## m-HfO2 (001) slab in vacuum (P21/c, 2 cation layers), relaxed in-plane lattice parameters, as-cut surface areas, clean surfaces
r2SCAN+rVV10 results
remark: not checked against measurements; the film left that phase as it relaxed, and what it became depends on the search
slab energy in excess of the bulk crystal divided by the total area of both surfaces: 1.129 J/m²
E_rel (reference: bulk monoclinic P21/c): 929.2 meV per cation
absolute vacuum-level difference between the two surfaces: 0.00 eV

## a free-standing (010) film of 2 cation layers cut from polar orthorhombic (Pca21) Hf0.5Zr0.5O2, polar axis c, Hf and Zr in alternate planes, in-plane lattice relaxed, with areas as cut, bare
r2SCAN on r2SCAN+rVV10 geometries results
remark: not checked against measurements; the film left that phase as it relaxed, and what it became depends on the search
slab energy in excess of the bulk crystal divided by the total area of both surfaces: 1.685 J/m²
E_rel (reference: bulk monoclinic P21/c): 1451.8 meV per cation
absolute vacuum-level difference between the two surfaces: 0.00 eV

## unsupported (011) nanosheet comprising 8 cationic layers of orthorhombic Pca21-ZrO2, unpassivated film, in-plane lattice biaxially strained by -3%, c is the polar axis, surface names follow its pre-relaxation polarization
r2SCAN+rVV10 results
remark: not checked against measurements; the film left that phase as it relaxed, and what it became depends on the search
surface excess energy per unit area, averaged over both sides and referenced to the equally strained crystal: 1.462 J/m²
E_rel (ref. bulk m-phase, P21/c, at zero strain): 513.7 meV per cation
vacuum level difference between the polar faces (positive minus negative): 0.02 eV